Calculated properties

When CuGePS (space group R3m) is calculated with DFT (r2SCAN), the r2SCAN electron-phonon coupling constant λ at a doping of 0.1 holes per atom is 0.14, the Allen–Dynes log-average phonon frequency (0.1 holes/atom, r2SCAN) is 16.7 meV, the anisotropic T$_{c}$ at a doping of 0.1 holes per atom (r2SCAN) is 0.0 K and the r2SCAN superconducting transition temperature at a doping of 0.1 holes per atom is 0.0 K.
We ran DFT (r2SCAN) on Fe13Ge2 (space group C2/m) and found that its average volume per atom is 11.9 A^3/atom.
When orthorhombic ScBC (space group #63) is calculated with DFT (r2SCAN), the modulus of rigidity (G) is 105 GPa and the Young's modulus (Y) is 257 GPa.
We ran DFT (r2SCAN) on orthorhombic Mn$_{5}$Co$_{6}$Al (space group #65) and found that its modulus of rigidity (G) is 126 GPa and its Young's modulus (Y) is 313 GPa.
We ran DFT (r2SCAN) on monoclinic AgCuTiTe$_{3}$ (space group #12) and found that its modulus of rigidity (G) is 22 GPa and its Young's modulus (Y) is 56 GPa.
We ran DFT (r2SCAN) on monoclinic GdMoO$_{5}$ (space group #14) and found that its modulus of rigidity (G) is 29 GPa and its Young's modulus (Y) is 77 GPa.
We ran HSE06 with spin-orbit coupling where it matters, at 300 K on orthorhombic BaAu$_{2}$SiSe$_{4}$ (space group #20) (carriers: electrons) and found that its electron density-of-states effective mass (HSE06) is 0.32 m0.
When monoclinic GeTeS (space group #14) is calculated with r2SCAN+rVV10, the average volume per atom is 28.8 A^3/atom.